Computed values

H-terminated Si(110) (apart from the reaction site), band of the Si-Si stretch of SiH2 bonded to two Si (mixed with the Si-Si stretch of SiH3 bonded to Si; motion of the slab's own bonds; one mode per cell) at the reacting site before the step Si2H5* → SiH* + SiH4(g) (at two bonded surface atoms (Si-Si2H5 and Si-H)), cell area 1.3 nm² by GGA-PBEsol (remark: less sure, as it couples to atoms that were held) => harmonic wavenumber 449 cm⁻¹